Calculated properties

1. FeIr₂Cd₃ (P4/mmm, No. 123): DFT (LDA) (remark: not the ground state) calculated electronic band gap 0.00 eV
2. In2TlAl2Sb5 (Imm2): DFT (PBEsol) frequency of the lowest Γ-point optical mode (negative values denote imaginary frequencies) 23.99 cm-1
3. ordered Hg₀.₅Cd₀.₅Se (P3m1, No. 156): hybrid DFT (HSE06) ΔEf -0.54 eV per atom
4. Rh₃AsP (I2₁2₁2₁, No. 24), +0.8% equibiaxial strain in (100): PBEsol+DMFT largest long-lived d-shell local moment in the paramagnetic state 0.082 μ_B, maximum equal-time d-shell moment 1.183 μ_B, QP mass enhancement 1.107
5. TaFePtPd (I4̄m2, No. 119), +2% equibiaxial strain in (001): DFT (PBEsol) mean density of states in a window of roughly ±0.2 eV centred on EF 1.073 states/eV per atom, mean Fermi velocity ⟨vF⟩ 2.643 10⁵ m/s, spin polarization ratio near the Fermi energy -65.84 %, maximum local spin moment 2.004 μ_B, strain energy 9.539 meV/atom, mean in-plane normal stress in the tension-positive convention 5.178 GPa
6. CuAgS₄O₁₀ (P1̄, No. 2): HLE16 calculated minimum direct band gap 0.179 eV
7. Sn₂HfTe₆ (C2/m, No. 12): rev-vdW-DF2 atomic volume 32.6 Å³/atom
8. TiNi₂ (Cmcm, No. 63), under uniaxial strain of -1% in the [010] direction: MEAM (force field) (remark: doubtful: it relaxed to a cell whose proportions differ from the given one's by over 8%) strain energy 0.614 meV/atom, σ_uniaxial (tensile > 0) -1.538 GPa
9. Ti₂Zn (P6₃/mmc, No. 194), lattice parameters set to Ti₂Al values: DFT (r2SCAN) (remark: doubtful: the cells may be in different spin or electronic states, so their differences needn't come from the stated change) product of resistivity and electron mean free path along the c direction 33.53 10⁻¹⁶ Ω m²
10. Bi₃AlTe₆ (R3m, No. 160): DFT (LDA) frequency of the lowest Γ-point optical mode (negative values denote imaginary frequencies) 21.23 cm-1
11. ZrPtAg (I4mm, No. 107), lattice parameters set to TiPtAg values: DFT (r2SCAN) mean density of states in a window of roughly ±0.2 eV centred on EF 0.358 states/eV per atom, mean Fermi velocity ⟨vF⟩ 5.759 10⁵ m/s
12. Sr₂Au (Fm3̄m, No. 225): DFT (r2SCAN) mean density of states in a window of roughly ±0.2 eV centred on EF 1.059 states/eV per atom, mean Fermi velocity ⟨vF⟩ 3.633 10⁵ m/s, direction-averaged Drude plasma frequency 3.436 eV, ⟨ρλ⟩ (orientational average) 17.91 10⁻¹⁶ Ω m²